Computed values

r2SCAN+U gives CuAl₂O₄ (copper aluminum oxide) (Cm, monoclinic) an Al–O nearest-neighbor distance of 1.77 Å and a Cu–O nearest-neighbor distance of 1.84 Å.
DFT-r2SCAN gives ScHf₃S₆ (scandium hafnium sulfide) (C2/m, monoclinic) a Hf–S nearest-neighbor distance of 2.53 Å and a Sc–S nearest-neighbor distance of 2.57 Å.
r2SCAN+rVV10 gives Sn₃GeS₄ (Pm, monoclinic) a calculated logarithmic volume derivative of the minimum direct bandgap of 4.87 eV and a B of 30.0 GPa.
DFT-r2SCAN gives the Y-Mg-Pt compound YMgPt₄ (F4̄3m, cubic) a bare plasma frequency ωpl of 4.74 eV, a Fermi-surface rms average of vF of 6.55 ×10⁵ m/s and a λ × ρ0 of 14.7 ×10⁻¹⁶ Ω m².